Calculated properties

Al<sub>4</sub>P<sub>3</sub>N (space group #221) | DFT (r2SCAN) | average DOS within approximately ±0.4 eV of the Fermi level: 0.213 states/eV per atom
TaS2 (space group R-3m), Bi substituting for Ta, 1 in 8 | r2SCAN-L | average DOS within approximately ±0.4 eV of the Fermi level: 0.446 states/eV per atom
MgFeCr<sub>3</sub>AlO<sub>8</sub> (space group #160) | vdW-DF-C09 (remark: not the ground state) | average DOS within approximately ±0.4 eV of the Fermi level: 0.227 states/eV per atom | spin polarisation of the electronic states near the Fermi level: -83.08 % | largest local spin magnetic moment μ<sub>spin</sub>: 3.576 Bohr magnetons
La4GeAs2 (space group I-42d), Cu substituting for Ge, 1 in 4 | DFT (r2SCAN) | average DOS within approximately ±0.4 eV of the Fermi level: 0.819 states/eV per atom
PtPd<sub>8</sub>As<sub>2</sub> (space group #2) | r2SCAN+D3(BJ)-ATM | average DOS within approximately ±0.4 eV of the Fermi level: 0.642 states/eV per atom
L12 NbRu<sub>3</sub> (space group #221), Ag<sub>Ru</sub>, 1 in 24 | DFT (r2SCAN) | average DOS within approximately ±0.4 eV of the Fermi level: 0.994 states/eV per atom
Mn4FeGe3 (space group P-31m), neutral Mn interstitial, 32-atom cell | mBEEF | average DOS within approximately ±0.4 eV of the Fermi level: 0.518 states/eV per atom | spin polarisation of the electronic states near the Fermi level: -22.81 % | total magnetic moment per cell: 60.77 Bohr magnetons | largest local spin magnetic moment μ<sub>spin</sub>: 3.531 Bohr magnetons
Ti<sub>2</sub>TaGe<sub>2</sub> (space group #127) | TASK | average DOS within approximately ±0.4 eV of the Fermi level: 0.422 states/eV per atom
Sc<sub>14</sub>Hf<sub>14</sub>Ir<sub>19</sub>Pd<sub>2</sub> (space group #1), far pair | DFT (r2SCAN) | average DOS within approximately ±0.4 eV of the Fermi level: 0.365 states/eV per atom
Sn6GeSi3 (space group P1), neutral Si vacancy (next to 1 Ge and 3 Si), 30-atom cell | DFT (LDA) (remark: doubtful: a label or description may not fit the structure that was computed) | average DOS within approximately ±0.4 eV of the Fermi level: 0.265 states/eV per atom
La<sub>3</sub>IrIn<sub>3</sub>Sn<sub>2</sub> (space group #157), neutral v<sub>La</sub>, 27-atom cell | DFT-PBEsol | average DOS within approximately ±0.4 eV of the Fermi level: 0.454 states/eV per atom
ordered Ba<sub>0.5</sub>Sr<sub>0.5</sub>ZnSn (space group #164), neutral v<sub>Sn</sub>, 24-atom cell | hybrid DFT (HSE06) | average DOS within approximately ±0.4 eV of the Fermi level: 0.322 states/eV per atom
WPtAl (space group #119), neutral C<sub>i</sub>, 24-atom cell | hybrid DFT (HSE06) | average DOS within approximately ±0.4 eV of the Fermi level: 0.368 states/eV per atom
Ga<sub>6</sub>Al<sub>2</sub>N<sub>7</sub>P (space group #156), neutral v<sub>Ga</sub> (site 4 of 6), 48-atom cell | hybrid DFT (HSE06) | average DOS within approximately ±0.4 eV of the Fermi level: 0.115 states/eV per atom
YScRhPt (space group #99) | BEEF-vdW | average DOS within approximately ±0.4 eV of the Fermi level: 0.584 states/eV per atom
NiZn2O4 (space group Imma), neutral O vacancy (next to 2 Ni and 2 Zn), 28-atom cell | DFT (LDA) | average DOS within approximately ±0.4 eV of the Fermi level: 0.433 states/eV per atom | total magnetic moment per cell: 0.002 Bohr magnetons | largest local spin magnetic moment μ<sub>spin</sub>: 0.001 Bohr magnetons